At the LAK on r2SCAN geometries level, a Zn atom (bonded to 4 O; 3.96 Å from the defect) at an O vacancy holding two H (charge 0; as two H on metals; the missing O was bonded to 2 Ga and 1 Zn; nearest metals Ga at 1.7 Å, Ga at 1.9 Å, Zn at 3.4 Å, In at 3.9 Å and Ga at 4.1 Å) in amorphous InGaZnO4 of low density (5.24 g/cm³) (remark: such values missed their lab check; a learned potential made the glass) shows an electric quadrupole interaction constant C_Q(⁶⁷Zn) of 26.8 MHz.